Computed values

Formula & Space group & Case & experiment & Method & Result \\
\hline
Mg$_{3}$In$_{2}$S$_{6}$ & C2/m & (10$\bar{1}$)-oriented surface & - & DFT (r2SCAN) & E$_{surf}$ 0.42 J/m^2 \\
InAlN$_{2}$ & P3m1 & - & Al0.5In0.5N (alloy, wurtzite, P63mc): optical gap = 2.56 eV (film, sputtered on sapphire, degenerate n-type 10^20-10^21 cm-3, Burstein-Moss shifted) & hybrid DFT (HSE06) & computed smallest direct gap 2.16 eV; crystallographic density D$_{x}$ 5.49 g/cm^3; decomposition energy (negative if stable) 166 meV/atom \\
Al$_{2}$(CN$_{2}$)$_{3}$ & R$\bar{3}$c & - & - & Boltzmann equation in r2SCAN & Wigner coherence term as a fraction of the total lattice thermal conductivity at 300 K (r2SCAN, Boltzmann transport) 4.76 %; ratio of κ$_{L}$ in the most conductive direction to that in the least conductive at 300 K (Boltzmann transport, r²SCAN) 1.50; r2SCAN phonon thermal conductivity κ$_{ph}$ in the direction of poorest heat conduction at 300 K 12.6 W m-1 K-1; r2SCAN BTE mode-averaged phonon linewidth normalized by frequency at 300 K 1.11 %; Tr(κ$_{L}$)/3 at 300 K from DFT (r2SCAN) and the Boltzmann transport equation 14.68 W m-1 K-1 \\
RbY(SeO$_{3}$)$_{2}$ & Pnma & (102)-oriented surface & - & DFT (r2SCAN) & E$_{surf}$ 0.39 J/m^2 \\